Computed values

HfSnTeSSe2 (No. 1) was studied in PET-OMat-S (machine-learned potential), where its ΔH_mix relative to HfSnS2Se2 (C2) and HfSnTe2Se2 (C2) equals 3.124 meV/atom.